Calculated properties

With DFT (r2SCAN), we obtain for the complex formed by a Ge substitutional and a H interstitial defect in cubic diamond (carbon) (charge +1, C1 symmetry, atom: the defect's H, with 2 C as neighbours) a bond angle θ(C-H-C) of 143 °.